formula & space group & system & method & result \\
\hline
In$_{2}$Ga$_{3}$N$_{3}$Sb$_{2}$ & R3m, #160 & - & HSE06 & calculated band gap 0.00 eV \\
Cd$_{5}$Zn$_{2}$Te$_{7}$ & R3m, #160 & - & MACE-MPA-0 (machine-learned potential) & lowest optical phonon at the zone centre (negative if imaginary) 16.01 cm⁻¹ \\
CuInOTe & P4/nmm & - & SevenNet-l3i5 (machine-learned potential) & formation energy -0.64 eV per atom \\
hcp Ni & P6$_{3}$/mmc, #194 & sheared by +1.5% between the [0001] and [1$\bar{1}$00] axes & SevenNet-l3i5 (machine-learned potential) & energy relative to the unstrained cell 0.503 meV/atom; shear stress 0.991 GPa \\